Within DFT-PBEsol, Zr$_{2}$Au$_{3}$Ag (space group #99) is found to have a resistivity times mean free path, ρλ (in the basal plane) of 27.75 10⁻¹⁶ Ω m², a resistivity times mean free path, ρλ (along c) of 59.24 10⁻¹⁶ Ω m² and a Poisson's ratio (Hill average) of 0.400.
ScPtCu (space group I4mm) was studied in DFT-r2SCAN, where its resistivity times mean free path, ρλ (in the basal plane) equals 13.81 10⁻¹⁶ Ω m² and its resistivity times mean free path, ρλ (along c) equals 10.51 10⁻¹⁶ Ω m².
VNbC$_{2}$ (space group #187) was studied in DFT-PBEsol, where its resistivity times mean free path, ρλ (in the basal plane) equals 10.65 10⁻¹⁶ Ω m² and its resistivity times mean free path, ρλ (along c) equals 5.666 10⁻¹⁶ Ω m².
Within DFT-r2SCAN, W$_{2}$Si (space group #164) (on the lattice of W2Al) is found to have a resistivity times mean free path, ρλ (in the basal plane) of 7.422 10⁻¹⁶ Ω m² and a resistivity times mean free path, ρλ (along c) of 5.531 10⁻¹⁶ Ω m².
Ba2ZnAl (space group R3m) was studied in DFT-PBEsol, where its resistivity times mean free path, ρλ (in the basal plane) equals 21.77 10⁻¹⁶ Ω m² and its Poisson's ratio (Hill average) equals 0.323.
MoSi2-type Zr$_{2}$Pd (space group #139) was studied in DFT-PBEsol, where its resistivity times mean free path, ρλ (in the basal plane) equals 12.28 10⁻¹⁶ Ω m² and its resistivity times mean free path, ρλ (along c) equals 13.32 10⁻¹⁶ Ω m².
BaCdAu$_{2}$Ga (space group #119) was studied in DFT-PBEsol, where its resistivity times mean free path, ρλ (in the basal plane) equals 12.18 10⁻¹⁶ Ω m², its resistivity times mean free path, ρλ (along c) equals 23.39 10⁻¹⁶ Ω m², its Poisson's ratio (Hill average) equals 0.397, its longitudinal speed of sound in a polycrystal equals 2.938 km/s, its transverse speed of sound in a polycrystal equals 1.212 km/s and its elastic Debye temperature equals 141.9 K.
Within DFT-r2SCAN, MoRh (space group P-6m2) is found to have a resistivity times mean free path, ρλ (in the basal plane) of 6.130 10⁻¹⁶ Ω m² and a resistivity times mean free path, ρλ (along c) of 5.869 10⁻¹⁶ Ω m².